With HSE06, we obtain for a C dangling bond (backed by three Si, a C adatom over a second-layer C) near the interface of nitrided SiO2 on the polar faces of 4H-SiC (0.4 Å into the amorphous SiO2 from interface 1, the Si face, (0001), of 4H-SiC against nitrided SiO2) (remark: one site in one model; this method missed its lab check; includes rebonding) a vertical transition level for charge 0 to +1 above the VBM of 4H-SiC of 0.66 eV, a lattice relaxation energy following the vertical 0 → +1 transition of 1.87 eV and a configuration-coordinate difference ΔQ between the +1 and 0 charge states of 2.3 amu^½ Å.